{"formula": "interstitial H near the interface of HfO2 on In-terminated InP(001)", "case": "0.1 Å into the amorphous HfO2 from interface 2, the lower cation-terminated (001) face of InP against HfO2, bonded to 1 O at charge +1, bonded to 1 O at charge -1", "xc": "r²SCAN", "remark": "one site in one model; one charge is only metastable; includes a wider rearrangement of the stack; the H stays a proton, with its electrons on the stack's own atoms; the same calculation in HSE06 missed its lab check", "defect transition level (+1/-1) above EV of InP [eV]": 1.18}
{"formula": "substitutional P on an In site near the Al2O3/InP(001) interface with In-terminated InP", "case": "0.9 Å into the InP from interface 1, the upper cation-terminated (001) face of InP against Al2O3, at a site bonded to 3 O + 2 P", "xc": "r²SCAN", "remark": "one site in one model; one charge is only metastable; a charge may be bound only by the small cell; the same calculation in HSE06 missed its lab check", "defect transition level (-1/-2) above EV of InP [eV]": 1.24}